DFT results

1. Q³ α-cristobalite SiO2(101) surface (4.9 SiOH nm⁻²), band of the skeletal bend at CH bonded to two C and Ru (2 modes per cell) at the reacting site after the step O-H* + RuCpEt(CO)2 → O-Ru(C5H5)(CO)2* + C2H6, supercell cross-section 1.6 nm²: DFT (PBEsol) (remark: such values missed their lab check in r2SCAN+rVV10; the product may have lower forms) harmonic freq. (intensity-weighted avg.) 601 cm-1